DFT results

compound; symmetry; method; formation enthalpy [eV/atom]
cubic GdPt3; No. 221; r²SCAN; -1.0